Simulation summary

* Fe3Cu [Cmcm]: PBEsol formation energy 0.16 eV per atom
* C26H10F4S4 [P21/c]: HSE06+D3(BJ) lowest optical phonon at the zone centre (negative if imaginary) 19.60 cm⁻¹
* Lu2SiSe [R-3m]: r²SCAN+D3(BJ)-ATM volume 22.7 Å³ per atom
* LaH2I [R-3m]: PET-OMAD-S+D3(BJ) (machine-learned potential) volume 18.8 Å³ per atom
* W3TiS8 [P-6m2]: r²SCAN+D3(BJ) (remark: doubtful: it includes the strain energy of another functional's geometry) formation energy -1.10 eV per atom
* MgIr2Sn2 [Pmmn]: SevenNet-l3i5 (machine-learned potential) lowest optical phonon at the zone centre (negative if imaginary) 50.23 cm⁻¹
* MnCoNi4 [Pmmm]: MACE-MPA-0 (machine-learned potential) (remark: without LO-TO splitting) highest zone-center phonon 238 cm⁻¹
* CoNi4Cu3 [Cmmm], lattice fixed to that of CoNi4Ag3: HSE06 computed band gap 0.00 eV
* CsLaPb2O6 [P4/mmm]: PBEsol density of states within about 0.2 eV of the Fermi level 0.204 states/eV per atom
* PdCuAuIn [Pmmm], at 3 GPa: PBEsol density of states within about 0.2 eV of the Fermi level 0.352 states/eV per atom, mean Fermi velocity 7.791 10⁵ m/s
* LaLuO3 [P3m1]: PBEsol electron effective mass 1.07 electron masses
* Ba2Ag2Zn4GaPb [C2], -1.6% uniaxial strain along [010]: r2SCAN longest distance from Ga to its first shell of neighbours 2.627 Å, mean transverse strain 0.575 %
* HfSn3TeS7 [Pm]: MS-PBEl (remark: doubtful: it includes the strain energy of another functional's geometry) formation energy -0.57 eV per atom
* Zr2Pd2InP [I-42d]: PBEsol shear modulus (Hill average) 52.71 GPa, Young's modulus (Hill average) 140.2 GPa, elastic constant C11 194.3 GPa, elastic constant C12 104.0 GPa, elastic constant C13 113.1 GPa
* MnPt4Zn [P4/mmm]: PBEsol (remark: not the ground state) density 17.36 g/cm³, mean distance to the nearest neighbour 2.646 Å, lattice constant a 2.776 Å, lattice constant c 11.18 Å, mean distance from the Mn site to its 12 nearest neighbours 2.692 Å
* Sc2InGaO6 [R3]: MACE-MPA-0 (machine-learned potential) lowest optical phonon at the zone centre (negative if imaginary) 143.1 cm⁻¹
* Sr4Ni3Sb [Pmm2]: PBEsol density of states within about 0.2 eV of the Fermi level 0.638 states/eV per atom, shear modulus (Hill average) 18.81 GPa, Young's modulus (Hill average) 48.41 GPa, Poisson's ratio (Hill average) 0.287, longitudinal speed of sound in a polycrystal 3.544 km/s, transverse speed of sound in a polycrystal 1.938 km/s
* Sc2CoNiZn2 [C2/m]: r2SCAN density 6.348 g/cm³, mean distance to the nearest neighbour 2.601 Å
* B8N2AsP3Sb2 [C2]: r2SCAN formation energy -0.09 eV per atom
* TiTaO4 [P21/c]: PBEsol formation energy -2.95 eV per atom
* Sr2LiAuIn4 [Amm2]: r²SCAN+rVV10 volume 25.5 Å³ per atom
* MgSiB4 [Immm]: r2SCAN density 2.945 g/cm³, mean distance to the nearest neighbour 1.966 Å
* Ti5Li3 [P4/mmm]: r2SCAN volume 18.2 Å³ per atom
* yttrium scandate [Pmn21]: GW (G0W0@r²SCAN) computed smallest direct gap 3.994 eV
* Ti3PbO [Pm-3m]: r2SCAN magnetic moment 0.82 μB per atom
* Ti3MoCo2Cu2 [P4mm]: PBEsol volume 13.2 Å³ per atom
* FeIrZn4 [C2/m]: LDA magnetic moment 0.00 μB per atom
* ZrTiTe4 [P2/m], +2.4% biaxial strain in the (100) plane, other dimensions held: HSE06+D3(BJ) (remark: doubtful: the average over energy may be far from the value at the Fermi level itself, and can even change the other way) density of states within about 0.2 eV of the Fermi level 0.170 states/eV per atom
* Al2B5N4Sb3 [R3m]: SOGGA (remark: doubtful: it includes the strain energy of another functional's geometry) formation energy 0.11 eV per atom
* Ge3ZrO8 [P-42m]: evGW@r²SCAN computed band gap 4.13 eV
* Mn2CrS6 [C2/m]: HSE06 computed band gap 0.00 eV
* Hf3Zr2N4 [C2/m], at 5 GPa: MS-B86bl density of states within about 0.2 eV of the Fermi level 0.346 states/eV per atom